Computed values

[r²SCAN] Er3FeSi3 [C2/m], (001) surface, ending in Er over Si: work function Φ = 3.1 eV
[r²SCAN] Hf6C5 [C2/m, no. 12], (010) facet, a half-occupied layer of Hf2C termination above Hf2C2: work function Φ = 3.0 eV
[HSE06] anosovite-type Ta3N5, point defect Ti_Ta, direct coordinates 0 0.2 0.25, Wyckoff symbol 4c: (3+/-) level relative to the valence band maximum = 0.99 eV, (3+/-) level's depth below the conduction band minimum = 1.25 eV
[r²SCAN with HSE06 band edges] Mg3As2 [Ia-3, no. 206], point defect H_i: (+/-) level relative to the valence band maximum = 1.10 eV, (+/-) level's depth below the conduction band minimum = 0.95 eV